Computed values

When Cl₆IrLiMg (space group P3̄1c) is calculated with r2SCAN, the ⟨q_Bader⟩(Li) is 0.93 e, the ⟨q_Bader⟩(Mg) is 1.73 e, the ⟨q_Bader⟩(Ir) is 1.06 e and the ⟨q_Bader⟩(Cl) is -0.62 e.